Computed values

Formula & Symmetry & Case & Method & Remark & Result \\
\hline
bixbyite indium oxide & Ia-3, No. 206 & zinc-nitrogen pair (Zn_{In}–N_{O}), charge +2, spin 1, on the In site with 6 O at a mean 2.19 Å, about C1 symmetry, nucleus: In with 5 O at 2.09 to 2.18 Å, 2.68 Å from the atom with the most spin & DD-PBE0 on HSE06 geometries & - & NQCC of ¹¹⁵In 301 MHz; spin density integrated over the atom's Voronoi cell 0.015 electrons \\
gallium nitride & - & indium-cadmium pair (In_{Ga}–Cd_{Ga}), charge 0, spin 1/2, about Cs symmetry, nucleus: In with 4 N at 2.10 to 2.11 Å, part of the defect, 5.15 Å from the atom with the most spin & hybrid DFT (HSE06) & - & NQCC of ¹¹⁵In 47.7 MHz; asymmetry of the EFG tensor 0.49; spin density integrated over the atom's Voronoi cell 0.002 electrons; local s-channel spin population (PAW-sphere projection) -0.003 electrons; integrated p spin density inside the atomic PAW sphere 0.002 electrons; d-orbital spin population in the atom's PAW sphere 0.004 electrons \\
cassiterite (tin dioxide) & - & indium-indium pair (In_{Sn}–In_{Sn}), charge +1, spin 3/2, about C1 symmetry, nucleus: In with 6 O at 2.06 to 2.29 Å, part of the defect, 2.22 Å from the atom with the most spin & PBEsol on HSE06 geometries & a lower, rearranged state exists; a state with opposed spins is lower; the ground state is unsure; not a gapped ground state in this method & NQCC of ¹¹⁵In 140 MHz; spin density integrated over the atom's Voronoi cell -0.008 electrons \\
m-hafnium oxide & - & tantalum-indium pair (Ta_{Hf}–In_{Hf}), charge -1, spin 1/2, about C1 symmetry, nucleus: In with 7 O at 2.11 to 2.41 Å, part of the defect, 3.27 Å from the atom with the most spin & r2SCAN on HSE06 geometries & - & NQCC of ¹¹⁵In 76.4 MHz; spin density integrated over the atom's Voronoi cell 0.007 electrons \\